formula; symmetry; functional; heat of formation [eV/atom]
HfZrW2Si2; No. 189; DFT-PBE; -0.5